DFT results

r²SCAN+U run on BaCaCo2F8 (P-1, #2) finished: C11 = 80.1 GPa, C12 = 41.1 GPa, C13 = 43.0 GPa, C22 = 110 GPa, C23 = 51.5 GPa, C33 = 90.8 GPa
r²SCAN+rVV10 run on PtP2S6 (C2, #5) finished: C46 = -0.7 GPa
DFT-r2SCAN run on NiAuSb4 (P21/c) finished: C44 = 35.7 GPa, C55 = 36.5 GPa, C66 = 36.5 GPa, C15 = -1.6 GPa, C25 = 0.3 GPa, C35 = 4.1 GPa
DFT-r2SCAN run on Ba2Pd6GaB (R-3m, #166) finished: C11 = 129 GPa, C12 = 70.9 GPa, C13 = 77.6 GPa, C33 = 133 GPa, C44 = 27.0 GPa, C14 = -9.6 GPa
DFT-r2SCAN run on Zr3Ir5 (Cmmm, #65) finished: C44 = 139 GPa, C55 = 90.5 GPa, C66 = 125 GPa
r²SCAN+U run on Cr(SO4)F (P-1) finished: C24 = 3.7 GPa, C25 = -13.7 GPa, C26 = -1.8 GPa, C34 = -16.4 GPa, C35 = 1.9 GPa, C36 = -11.2 GPa
DFT-r2SCAN run on MgPd2Te (P4/mmm, #123) finished: C11 = 140 GPa, C12 = 84.4 GPa, C13 = 94.2 GPa, C33 = 155 GPa, C44 = 27.0 GPa, C66 = 39.2 GPa
DFT-r2SCAN run on Ca2Rh3IrSn4 (P-4m2) finished: C11 = 135 GPa, C12 = 84.5 GPa, C13 = 99.9 GPa, C33 = 147 GPa, C44 = 22.4 GPa, C66 = 40.8 GPa
r²SCAN+rVV10 run on C5H5CuN3O5 (Pnma) finished: C11 = 43.1 GPa, C12 = 13.3 GPa, C13 = 23.7 GPa, C22 = 132 GPa, C23 = 4.7 GPa, C33 = 64.7 GPa
DFT-r2SCAN run on SrIrSn3 (I4mm, #107) finished: C11 = 123 GPa, C12 = 40.2 GPa, C13 = 59.1 GPa, C33 = 120 GPa, C44 = 22.8 GPa, C66 = 30.5 GPa
r²SCAN+rVV10 run on BaGeS3 (P21/c) finished: C11 = 32.7 GPa, C12 = 19.7 GPa, C13 = 28.3 GPa, C22 = 85.1 GPa, C23 = 20.6 GPa, C33 = 59.8 GPa
DFT-r2SCAN run on ZrNi5Al2 (I4/mmm, #139) finished: C11 = 272 GPa, C12 = 113 GPa, C13 = 156 GPa, C33 = 231 GPa, C44 = 117 GPa, C66 = 91.6 GPa
DFT-r2SCAN run on Y6TaO12 (R-3) finished: C11 = 268 GPa, C12 = 126 GPa, C13 = 99.7 GPa, C33 = 279 GPa, C44 = 80.4 GPa, C14 = -2.5 GPa
DFT-r2SCAN run on Ti8C5O3 (R-3m, #166) finished: C11 = 479 GPa, C12 = 138 GPa, C13 = 136 GPa, C33 = 467 GPa, C44 = 175 GPa, C14 = -5.0 GPa
DFT-r2SCAN run on FePd5 (P-62m, #189) finished: C11 = 264 GPa, C12 = 158 GPa, C13 = 133 GPa, C33 = 289 GPa, C44 = 41.8 GPa
r²SCAN+rVV10 run on C5H15NO6P2 (P-1, #2) finished: C44 = 7.1 GPa, C55 = 5.9 GPa, C66 = 6.3 GPa, C14 = 3.0 GPa, C15 = -0.6 GPa, C16 = 1.0 GPa
DFT-r2SCAN run on Ti2Zn5Al (Pbam) finished: C44 = 90.5 GPa, C55 = 90.6 GPa, C66 = 50.0 GPa
DFT-r2SCAN run on Li8Pr7Ge10 (Cmmm, #65) finished: C11 = 103 GPa, C12 = 24.2 GPa, C13 = 43.6 GPa, C22 = 146 GPa, C23 = 27.0 GPa, C33 = 131 GPa
r²SCAN+rVV10 run on AuZrF6 (P-1, #2) finished: C45 = 9.7 GPa, C46 = -2.9 GPa, C56 = 9.5 GPa
DFT-r2SCAN run on Mg8Ir2Zn (C2/m, #12) finished: C11 = 112 GPa, C12 = 34.3 GPa, C13 = 31.0 GPa, C22 = 127 GPa, C23 = 50.7 GPa, C33 = 112 GPa
DFT-r2SCAN run on Zr2TiRh3 (Immm, #71) finished: C44 = 93.5 GPa, C55 = 39.6 GPa, C66 = 79.6 GPa
DFT-r2SCAN run on Ca2Pd3Sn (R-3m) finished: C11 = 144 GPa, C12 = 50.2 GPa, C13 = 67.3 GPa, C33 = 176 GPa, C44 = 25.3 GPa, C14 = 8.0 GPa
DFT-r2SCAN run on Pd4Si (P4/nbm) finished: C11 = 248 GPa, C12 = 151 GPa, C13 = 134 GPa, C33 = 213 GPa, C44 = 24.7 GPa, C66 = 64.5 GPa
DFT-r2SCAN run on Y3Mg3RhPt2 (P-62m, #189) finished: C11 = 122 GPa, C12 = 69.6 GPa, C13 = 75.3 GPa, C33 = 119 GPa, C44 = 37.6 GPa
DFT-r2SCAN run on Rb2UOs3O12 (C2, #5) finished: C11 = 240 GPa, C12 = 78.4 GPa, C13 = 45.8 GPa, C22 = 250 GPa, C23 = 44.2 GPa, C33 = 168 GPa
DFT-r2SCAN run on ordered Ge0.5Si0.5O2 (I-4, #82) finished: C11 = 73.3 GPa, C12 = -19.1 GPa, C13 = 22.1 GPa, C33 = 70.6 GPa, C44 = 23.1 GPa, C66 = 24.2 GPa
r²SCAN+U run on AlV3O6 (C2, #5) finished: C44 = 74.0 GPa, C55 = 74.7 GPa, C66 = 73.5 GPa, C15 = -7.9 GPa, C25 = 3.2 GPa, C35 = 1.2 GPa
r²SCAN+rVV10 run on Au3TaTe4 (P-43m, #215) finished: C11 = 56.9 GPa, C12 = 20.1 GPa, C44 = 17.2 GPa
DFT-r2SCAN run on Li4TaO4 (I4/m, #87) finished: C11 = 129 GPa, C12 = 69.0 GPa, C13 = 53.0 GPa, C33 = 136 GPa, C44 = 35.5 GPa, C66 = 90.5 GPa
DFT-r2SCAN run on Y3FeAlS7 (P63) finished: C11 = 109 GPa, C12 = 42.7 GPa, C13 = 45.4 GPa, C33 = 111 GPa, C44 = 36.9 GPa
DFT-r2SCAN run on Pd2Pt3B2 (C2/m, #12) finished: C46 = 15.7 GPa
DFT-r2SCAN run on Ba7Sr4Ca (C2/m) finished: C11 = 23.4 GPa, C12 = 3.9 GPa, C13 = 3.5 GPa, C22 = 23.0 GPa, C23 = 1.5 GPa, C33 = 25.1 GPa